Simulation summary

r2SCAN run on Li6AuSn (space group R-3m) finished: zz component of the Au electric-field-gradient tensor in its principal axis system = 13.8 ×10²¹ V/m², η_Q(Au) = 0.00, unsigned quadrupole coupling constant (QCC) of Au = 182 MHz, max. NQR freq. (Au) = 91.2 MHz
r2SCAN run on LaPtAg (space group Cmcm) finished: zz component of the La electric-field-gradient tensor in its principal axis system = 2.85 ×10²¹ V/m², unsigned quadrupole coupling constant (QCC) of La = 14.2 MHz, max. NQR freq. (La) = 3.03 MHz, zz component of the Pt electric-field-gradient tensor in its principal axis system = -34.3 ×10²¹ V/m², η_Q(Pt) = 0.98
r2SCAN run on Ba4AlSn3 (space group Pmm2) finished: zz component of the Al electric-field-gradient tensor in its principal axis system = -1.06 ×10²¹ V/m², η_Q(Al) = 0.28, unsigned quadrupole coupling constant (QCC) of Al = 3.77 MHz, max. NQR freq. (Al) = 1.11 MHz
r2SCAN run on Zr3PdPt2ZnGa2 (space group Amm2) finished: zz component of the Pt electric-field-gradient tensor in its principal axis system = 38.4 ×10²¹ V/m², η_Q(Pt) = 0.16
r2SCAN run on La12YIn3 (space group P4/mmm) finished: zz component of the Y electric-field-gradient tensor in its principal axis system = -1.89 ×10²¹ V/m², η_Q(Y) = 0.00
r2SCAN run on YPtZn (space group Cmcm) finished: zz component of the Pt electric-field-gradient tensor in its principal axis system = 10.2 ×10²¹ V/m², η_Q(Pt) = 0.34
r2SCAN run on Y3Pt4Si4 (space group Immm) finished: zz component of the Pt electric-field-gradient tensor in its principal axis system = -16.4 ×10²¹ V/m², η_Q(Pt) = 0.07
r2SCAN run on Sc2PtCu (space group P4/mmm) finished: zz component of the Pt electric-field-gradient tensor in its principal axis system = 8.23 ×10²¹ V/m², η_Q(Pt) = 0.00
r2SCAN run on CaPtAl9 (space group P6_3/mmc) finished: zz component of the Pt electric-field-gradient tensor in its principal axis system = -6.72 ×10²¹ V/m², η_Q(Pt) = 0.00
r2SCAN+rVV10 run on BaCaHgBi2 (space group Cmc2_1) finished: zz component of the Hg electric-field-gradient tensor in its principal axis system = 13.3 ×10²¹ V/m², η_Q(Hg) = 0.25, unsigned quadrupole coupling constant (QCC) of Hg = 124 MHz, max. NQR freq. (Hg) = 62.8 MHz
r2SCAN run on Y4Pd5Pt (space group C2/m) finished: zz component of the Pt electric-field-gradient tensor in its principal axis system = 22.6 ×10²¹ V/m², η_Q(Pt) = 0.70
r2SCAN run on ScZrRhAu (space group P4mm) finished: zz component of the Rh electric-field-gradient tensor in its principal axis system = 0.39 ×10²¹ V/m²
r2SCAN run on SrPtAuGa2 (space group P4/nmm) finished: zz component of the Au electric-field-gradient tensor in its principal axis system = 11.2 ×10²¹ V/m², η_Q(Au) = 0.00, unsigned quadrupole coupling constant (QCC) of Au = 149 MHz, max. NQR freq. (Au) = 74.4 MHz
r2SCAN run on CsSr2OsO5 (space group Immm) finished: zz component of the Os electric-field-gradient tensor in its principal axis system = 22.7 ×10²¹ V/m², η_Q(Os) = 0.45, unsigned quadrupole coupling constant (QCC) of Os = 473 MHz, max. NQR freq. (Os) = 244 MHz
r2SCAN run on NdAuSn (space group P6_3/mmc) finished: zz component of the Au electric-field-gradient tensor in its principal axis system = 31.3 ×10²¹ V/m², η_Q(Au) = 0.00, unsigned quadrupole coupling constant (QCC) of Au = 413 MHz, max. NQR freq. (Au) = 207 MHz
r2SCAN+rVV10 run on AuCl (space group P4_2/ncm) finished: zz component of the Au electric-field-gradient tensor in its principal axis system = -26.6 ×10²¹ V/m², η_Q(Au) = 0.40, unsigned quadrupole coupling constant (QCC) of Au = 352 MHz, max. NQR freq. (Au) = 181 MHz
r2SCAN run on Cu2AuAl (space group Pmmn) finished: zz component of the Au electric-field-gradient tensor in its principal axis system = -12.6 ×10²¹ V/m², η_Q(Au) = 0.25
r2SCAN+rVV10 run on BaLaAuTeSe2 (space group Cmcm) finished: zz component of the Au electric-field-gradient tensor in its principal axis system = 5.61 ×10²¹ V/m², η_Q(Au) = 0.77, unsigned quadrupole coupling constant (QCC) of Au = 74.2 MHz, max. NQR freq. (Au) = 40.6 MHz
r2SCAN run on YRuIrP2 (space group I-4m2) finished: zz component of the Ir electric-field-gradient tensor in its principal axis system = 1.09 ×10²¹ V/m², η_Q(Ir) = 0.00, unsigned quadrupole coupling constant (QCC) of Ir = 21.5 MHz, max. NQR freq. (Ir) = 10.7 MHz
r2SCAN run on LiAuF6 (space group R-3) finished: zz component of the Au electric-field-gradient tensor in its principal axis system = 0.115 ×10²¹ V/m², η_Q(Au) = 0.00
r2SCAN run on TmPt2Sn (space group P6_3/mmc) finished: zz component of the Pt electric-field-gradient tensor in its principal axis system = -13.2 ×10²¹ V/m², η_Q(Pt) = 0.00
r2SCAN run on Ca4IrBi (space group C2/c) finished: zz component of the Ir electric-field-gradient tensor in its principal axis system = -30.7 ×10²¹ V/m², η_Q(Ir) = 0.32, unsigned quadrupole coupling constant (QCC) of Ir = 606 MHz, max. NQR freq. (Ir) = 308 MHz, zz component of the Bi electric-field-gradient tensor in its principal axis system = 24.2 ×10²¹ V/m², η_Q(Bi) = 0.07
r2SCAN run on Mg4Ag5Au (space group C2/m) finished: zz component of the Au electric-field-gradient tensor in its principal axis system = -9.48 ×10²¹ V/m², η_Q(Au) = 0.19, unsigned quadrupole coupling constant (QCC) of Au = 125 MHz, max. NQR freq. (Au) = 63.1 MHz
r2SCAN run on AuZr6N4 (space group Cmcm) finished: zz component of the Au electric-field-gradient tensor in its principal axis system = 26.0 ×10²¹ V/m², η_Q(Au) = 0.17, unsigned quadrupole coupling constant (QCC) of Au = 343 MHz, max. NQR freq. (Au) = 172 MHz
r2SCAN run on Mg3IrSi3 (space group C2/m) finished: zz component of the Ir electric-field-gradient tensor in its principal axis system = -18.5 ×10²¹ V/m², η_Q(Ir) = 0.61, unsigned quadrupole coupling constant (QCC) of Ir = 366 MHz, max. NQR freq. (Ir) = 194 MHz
r2SCAN+rVV10 run on ordered La3IrTe1.5Se0.5 (space group C2/m) finished: zz component of the Ir electric-field-gradient tensor in its principal axis system = 15.0 ×10²¹ V/m², η_Q(Ir) = 0.51, unsigned quadrupole coupling constant (QCC) of Ir = 297 MHz, max. NQR freq. (Ir) = 155 MHz
r2SCAN run on SrY2Au2 (space group P4/mbm) finished: zz component of the Au electric-field-gradient tensor in its principal axis system = -21.3 ×10²¹ V/m², η_Q(Au) = 0.35, unsigned quadrupole coupling constant (QCC) of Au = 282 MHz, max. NQR freq. (Au) = 144 MHz
r2SCAN run on K2HgCl4·H2O (space group Pbam) finished: zz component of the Hg electric-field-gradient tensor in its principal axis system = -35.5 ×10²¹ V/m², η_Q(Hg) = 0.16, unsigned quadrupole coupling constant (QCC) of Hg = 332 MHz, max. NQR freq. (Hg) = 167 MHz
r2SCAN run on SrAu2Ga5 (space group Immm) finished: zz component of the Au electric-field-gradient tensor in its principal axis system = 8.48 ×10²¹ V/m², η_Q(Au) = 0.30
r2SCAN run on YTiIr (space group P4/nmm) finished: zz component of the Ir electric-field-gradient tensor in its principal axis system = 4.45 ×10²¹ V/m², η_Q(Ir) = 0.00, unsigned quadrupole coupling constant (QCC) of Ir = 87.9 MHz, max. NQR freq. (Ir) = 43.9 MHz
r2SCAN run on CaPtSb (space group Pnma) finished: zz component of the Pt electric-field-gradient tensor in its principal axis system = 11.8 ×10²¹ V/m², η_Q(Pt) = 0.15
r2SCAN run on ordered Cs1.5Rb0.5OsO4 (space group P-3m1) finished: zz component of the Os electric-field-gradient tensor in its principal axis system = -2.08 ×10²¹ V/m², η_Q(Os) = 0.01